{"formula": "carbon", "sg": "Fd-3m", "case": "O–O complex (O_C–O_C), charge +1, spin 1/2, about Cs symmetry, nucleus: C with 4 C at 1.54 to 1.55 Å, 2.51 Å from the atom with the most spin, mean of 2 alike", "xc": "HSE06", "isotropic ¹³C hyperfine coupling a [MHz]": 13.7, "axial ¹³C hyperfine coupling b (A∥ = a + 2b) [MHz]": 1.41, "net spin on the atom (in its Voronoi cell) [electrons]": 0.010, "net s spin on the atom (in its PAW sphere) [electrons]": 0.002, "net p spin on the atom (in its PAW sphere) [electrons]": 0.006}
{"formula": "cubic yttrium oxide", "sg": "Ia-3", "case": "vacancy–H complex (V_O–H_i), q = -1, point group C1", "xc": "HSE06 at r2SCAN's lattice", "mean distance from H to 4 Y neighbours (for the defect's H) [Å]": 2.301}
{"formula": "a-C:H with a hydrogen content of 36 at.% (simulation cell C96H54)", "case": "reaction C-C + HBr → C-Br + H-C of one molecule with one C-C bond, at a representative 1.57 Å bond whose attacked C binds 1 H and 3 C and whose leaving C binds 4 C at 98°, 104° and 121° to the bond", "xc": "r2SCAN on r2SCAN+rVV10 geometries", "remark": "barely checked against measurements; the glass is a bond-switching model; probably about 0.2 eV too low, to judge by coupled cluster on molecules; the highest of 2 saddles; the product is barely a minimum", "transition-state energy (relative to the free gas and the empty glass) [eV]": 4.53, "activation barrier (from the molecule's lowest state beside the bond) [eV]": 2.74}
{"formula": "Si(100)-(2×1), with one OH and one H on each dimer, and every OH on the same side of the row", "case": "band of the antisymmetric C-H stretch of CH2 bonded to C and N (mixed with the antisymmetric C-H stretch of CH3 bonded to N; the higher in wavenumber of 2 such; one mode per cell) at the reacting site after the step O-H* + Hf(NEtMe)4 → O-Hf(NEtMe)3* + HNEtMe, 1.2 nm² cell", "xc": "r2SCAN+rVV10", "remark": "not checked against measurements; the product may have lower forms", "infrared intensity (per cell, field normal to the surface) [km/mol]": 0.2}
{"formula": "β-Si3N4 (0001) surface without adsorbates", "case": "O atom (bonded to C and Ti, and to Si of the surface; one of 2 alike) of intact adsorbed Ti(OiPr)4, adsorbate coverage of 0.67 per nm²", "xc": "PBEsol ΔSCF on r2SCAN+rVV10 geometries", "remark": "not checked against measurements; the surface is metastable, as it has a lower form", "core-level O 1s binding-energy shift (relative to O bonded to C and Ti in gaseous Ti(OiPr)4) [eV]": 1.99}
{"formula": "InP(110) (clean surface)", "case": "surface In atom (bonded to 3 P, and to In of the adsorbate; level with the adsorbate-free surface's top heavy atom) beside reacted InMe3 (split into C2H6In (on In and P) and CH3 (on P)), adsorbate coverage of 0.68 per nm²", "xc": "PBEsol ΔSCF on r2SCAN+rVV10 geometries", "remark": "its lab check passed, but had no case like this; its calibration, in a metal, may not carry over; other products may be lower", "core-level In 3d5/2 binding energy (from the vacuum level of the adsorbate-free surface, calibrated to one measured line) [eV]": 448.64}
{"formula": "substitutional Zn (on Si) at the (131) twin interface in Strukturbericht C54 TiSi2", "case": "1.37 solutes/nm², a < b < c setting", "xc": "LAK + Landauer transport", "remark": "the same calculation in r2SCAN missed its lab check on pure metals' clean boundaries; may not be converged", "specific resistance added to the clean boundary's [fΩ m²]": -0.13, "specific resistance [fΩ m²]": 1.78, "mean electron reflection probability [%]": 52.7, "Landauer conductance per area [×10¹⁵ S/m²]": 0.2968}
{"formula": "*MoO2Br2 → *MoOBr2 + *O on Mo(321) predosed with silicon to 5.4 atoms nm⁻²", "case": "periodic surface cell of 1.11 square nanometres", "xc": "harmonic transition-state theory on optB88-vdW//rev-vdW-DF2", "remark": "the same calculation in rev-vdW-DF2 missed its lab check on clean surfaces' barriers; may be too fast, as any rise to the separated fragments isn't counted", "log10 of the reaction probability per collision from the gas (300 °C)": 0.0}
{"formula": "4H-SiC", "sg": "P63mc", "case": "Sc on Si's site next to a vacancy of Si, on the quasi-cubic site of Si and the quasi-cubic site of Si, net spin 1 μB at charge 0 and 2 μB at charge -1", "xc": "DD-r2SCAN + one-dimensional multiphonon theory with HSE06 coupling", "remark": "the same atoms are lower as another defect; the spin is unsure; may be a broken-symmetry spin state; from an extrapolated curve; other routes probably dominate; such values missed their lab check badly, and real capture can be far faster", "direct multiphonon capture cross-section at 300 K (hole capture at charge -1) [cm²]": 4.7e-16}
{"formula": "beta-gallium oxide", "sg": "C2/m", "case": "Be–Ti complex (Be_Ga–Ti_Ga), energetically preferred configuration in each charge state", "xc": "DD-r2SCAN", "remark": "not checked against measurements", "relaxation volume (charge 0) [Å³]": -6.1, "slope of the formation energy with tensile biaxial strain in the (001) plane (charge 0) [meV/%]": 121, "slope of the formation energy with tensile strain under uniaxial stress along [100] (charge 0) [meV/%]": 17}
{"formula": "reaction CoCp(CO)2* → Co(CO)2* + (Cp)* on Co/Si-terminated CoSi(100) precovered with 5.1 CH3 per nm²", "case": "periodic surface cell of 1.56 square nanometres", "xc": "rev-vdW-DF2", "remark": "this method missed its lab check on clean surfaces' barriers; DFT didn't follow the whole path", "activation barrier from the adsorbed reactant [eV]": 1.23, "energy of the transition state relative to the gas-phase reactant [eV]": -0.53}
{"formula": "the gas-phase ligand exchange GaH(CH3)2 + SiH4 → GaH2(CH3) + SiH3CH3", "xc": "PW6B95-D3(BJ)//ωB97X-D3(BJ)", "remark": "not checked against measurements", "activation enthalpy at 298 K (from separated reactants, singlet path) [kJ/mol]": 107.1}
{"formula": "corundum (alumina)", "case": "Cl–Hf complex (Cl_O–Hf_Al), charge +1, spin 1/2, about C1 symmetry, nucleus: Al with 5 O at 1.77 to 2.04 Å and 1 Cl at 2.13 Å, 4.06 Å from the atom with the most spin", "xc": "PBEsol on HSE06 geometries", "quadrupole coupling eQVzz/h of ²⁷Al [MHz]": -6.16, "net spin on the atom (in its Voronoi cell) [electrons]": 0.020}
{"formula": "amorphous In-Ga oxide (In:Ga = 1:2)", "case": "Ga atom (bonded to 4 O; 1.98 Å from the defect) at an O vacancy (charge +2; the missing O was bonded to 3 Ga; nearest metals Ga at 2.0 Å, Ga at 2.1 Å, Ga at 2.2 Å, In at 3.2 Å and Ga at 3.7 Å)", "xc": "LAK on r2SCAN geometries", "remark": "such values missed their lab check; a learned potential made the glass; includes a lasting rearrangement of the glass", "quadrupole coupling C_Q of ⁷¹Ga [MHz]": 33.5}
{"formula": "adsorbate-free Ag(111) surface", "case": "ordered monolayer of the alcohol C10H5F17O (R-OH → RO* + ½ H2, R = 1H,1H,2H,2H-perfluorodecyl)", "xc": "rev-vdW-DF2", "remark": "not checked against measurements; a small difference, which magnifies errors", "reaction energy per added molecule (on going from 2.32 to 2.78 per nm², negative if favourable) [eV]": -0.6, "reaction energy per added molecule (on going from 2.78 to 3.47 per nm², negative if favourable) [eV]": -0.1}
{"formula": "I-covered Au(100) at a coverage of 8.9 I atoms/nm², starting from the clean surface", "case": "in-plane supercell area: 1.34 nm2", "xc": "r2SCAN+rVV10", "remark": "a rebuilt layer, which a real surface needn't reach", "mean Bader charge (added I bonded to 2 Au) [e]": -0.08, "mean I-Au bond length (added I bonded to 2 Au) [Å]": 2.743}
{"formula": "Ge(111):H", "case": "neutral Bi atom on Ge's site, 1.25 nm² simulation cell", "xc": "rev-vdW-DF2//r2SCAN+rVV10", "remark": "r2SCAN+rVV10 missed its lab check", "segregation energy from the eighth atomic layer to the top atomic layer (negative if favourable) [eV]": 0.07, "segregation energy from the eighth atomic layer to the second atomic layer (negative if favourable) [eV]": 0.11, "segregation energy from the eighth atomic layer to the third atomic layer (negative if favourable) [eV]": -0.01, "segregation energy from the eighth atomic layer to the fourth atomic layer (negative if favourable) [eV]": 0.02, "segregation energy from the eighth atomic layer to the top atomic layer, with that site's H gone to the gas as ½ H2 (negative if favourable) [eV]": -1.40}
{"formula": "ruthenium aluminide", "sg": "Pm-3m", "case": "hafnium atoms randomly occupying aluminum lattice sites, c = 11.8/100 per lattice site, or 24% relative to Al sites only", "xc": "r2SCAN on PBEsol geometries", "density of states at the Fermi level [states/(eV atom)]": 0.72}
{"formula": "SiO2(101) (α-cristobalite, 4.9 single silanols/nm²)", "case": "reaction O-H* + GeCl4 + NMe3 → O-GeCl3* + NMe3·HCl (first ligand exchange), computational cell spanning 1.63 nm^2", "xc": "HSE06-D3(BJ)//r2SCAN+rVV10 with a ωB97M-V cluster correction", "remark": "not checked against measurements", "co-adsorption energy of both molecules before reaction (negative if bound) [eV]": -1.36, "reaction energy (from the separated reactants to the separated products) [eV]": -0.57, "reaction energy (from the separated reactants to the adsorbed products, before desorption) [eV]": -1.97, "desorption energy of the gaseous product [eV]": 1.39}
{"formula": "Cu_5/m-WO3(001) (clean surface)", "case": "lowest-energy flat-lying configuration", "xc": "r2SCAN+rVV10", "remark": "the flat form isn't level", "shortest Cu-Cu distance within the cluster [Å]": 2.30, "shortest distance to a surface O atom [Å]": 1.84, "net Bader charge on the cluster [e]": 2.20, "net Hirshfeld spin moment on the cluster [μB]": 0.0, "adhesion energy against the free cluster frozen in this shape (positive if bound) [eV]": 6.25}
{"formula": "wet-etch step in which water, helped by NH3, breaks the Si-Si bond of SiF2-Si on an edge of a ten-atom silicon cluster terminated by H (cluster model of the (100) Si face)", "case": "3 additional explicit water molecules, 1 M etchant, associative mechanism", "xc": "r2SCAN-D4/SMD//B3LYP-D4", "remark": "this method missed its lab check; the change with temperature is unreliable", "log10 of the Eyring rate per bond in s⁻¹ (80 °C, 1 mol/L of etchant)": 6.4}
{"formula": "niobium nitride", "sg": "P-6m2", "case": "zirconium impurity atoms dissolved, rich limits from the elemental reference phases or the onset of spontaneous vacancy formation, neglecting secondary compound phases", "xc": "r²SCAN", "remark": "this method missed its lab check", "equilibrium activation energy of diffusion by Nb vacancies, from its most stable site (Nb-rich) [eV]": 6.39, "equilibrium activation energy of diffusion by Nb vacancies, from its most stable site (N-rich) [eV]": 3.73}
{"formula": "gallium-doped tetragonal ZrO2 (space group P42/nmc) with Ga on 6.25% of its cation sites and compensating vacancies on 1.56% of its O sites", "case": "film constrained in plane to the (001) net of the polar phase, biaxially strained by -2%, own lowest-energy orientation, alloy modeled by one Zr30Ga2O63 SQS", "xc": "HSE06 on r2SCAN+rVV10 geometries", "remark": "not checked against measurements", "highest filled level relative to the polar Pca21 film's (aligned at the anions) [eV]": -0.17, "lowest empty level relative to the polar Pca21 film's (aligned at the anions) [eV]": 0.15}
{"formula": "tantalum disilicide", "sg": "P6222", "case": "freestanding nanowire (growth direction [10-10], diameter 0.58 nm), 15 atoms/cell, cell formula Ta5Si10", "xc": "PBEsol + non-self-consistent spin-orbit coupling on rescaled r2SCAN geometries", "remark": "partly reconstructed from the ideal cut", "density of states at the Fermi level [states/(eV atom)]": 0.367}